DFT results

Calculations on an O atom (neighbours Ga at 1.88 Å (which has 4 O), Ga at 1.90 Å (5 O), In at 2.10 Å (5 O)) in amorphous InGaZnO4 (cooled at 3 K/ps) (defect-free, quenched sample 5) with DFT-r2SCAN (remark: not checked against measurements; a learned potential made the glass) yield an initial-state ΔBE(O 1s) vs. the O mean in the defect-free film of 0.14 eV.